First-principles data

alpha-cristobalite SiO₂ (101) surface carrying 4.9 × 10¹⁴ single silanols/cm², band of the O-H stretch of OH bonded to Hf and Si (one mode per cell) at the reacting site before the step O-Hf(OMe)3* + H2O → O-Hf(OH)(OMe)2* + MeOH (earlier: Hf(OMe)4 monomer binds at O-H and loses OMe as MeOH), A_cell = 1.6 nm² / rev-vdW-DF2 / mean bond length ⟨r⟩ of the stretching bonds 0.980 Å